Computed values

| Formula | Symmetry | Theory | Volume per atom [Å3/atom] |
|---|---|---|---|
| SrNaSeCl | No. 160 | DFT (LDA) | 25.9 |